Crystal & Symmetry & Case & Theory & Remark & Result \\
\hline
Ba$_{3}$ZrTi$_{2}$O$_{9}$ & Amm2 & $\mathrm{V_{Ba}}^{×}$ (site 1 of 2), 30 atoms per supercell & MS2 & - & computed maximum gap around the Fermi energy 2.720 eV; computed gap between the highest occupied and lowest unoccupied levels 0.000 eV \\
HfTiSi4 & Amm2 & neutral Si vacancy (site 3 of 4), 30-atom cell, from the pure elements & DFT-r2SCAN & doubtful: it includes the strain energy of another functional's geometry & E$_{f}$ 1.27 eV \\
Li$_{2}$ZnCdP$_{2}$ & P-4m2 & - & DFT-PBE & - & lattice parameter a 4.200 Å; c 5.948 Å \\
ordered W$_{0.25}$Mo$_{0.75}$S$_{2}$ & Pmm2 & $\mathrm{V_{S}}^{×}$ (site 2 of 4), 24 atoms per supercell & PBE+D3(BJ) & - & mean radial shift ⟨Δr⟩ of the defect's first neighbours (negative if inward) -0.031 Å; max. displacement of host atoms 0.041 Å \\